DFT-HSE06 gives Ir₂CaBaGe₆ in Amm2 (under 9 GPa) a volume of 19 Å³/atom.

PET-OMAD-S (machine-learned potential) gives Ga₃AgP₂Se₂ in P4̄m2 a volume of 22 Å³/atom.

DFT-r2SCAN gives Zn₂AgZr in F4̄3m a volume of 17 Å³/atom.

r²SCAN+D4 gives CaRbH₂F in P4/mmm a volume of 18 Å³/atom.